Computed values

crystal & space group & functional & average lattice thermal conductivity at 300 K [W/mK] & average lattice thermal conductivity of the isotopically pure crystal at 300 K [W/mK] \\
\hline
ordered In0.75Al0.25P & #25 & PET-OMat-S (machine-learned potential) & 26.82 & 26.91 \\